{"compound": "millerite (NiS)", "space_group": "R3m, No. 160", "system": "V_{S}^0, 30-atom cell, Ni-rich", "method": "PBEsol", "formation energy [eV]": 1.00}
{"compound": "MnLaSi2", "space_group": "Cmcm, No. 63", "system": "V_{Si}^0 (3-fold site), 32-atom cell, from the pure elements", "method": "PBEsol", "formation energy [eV]": 1.34}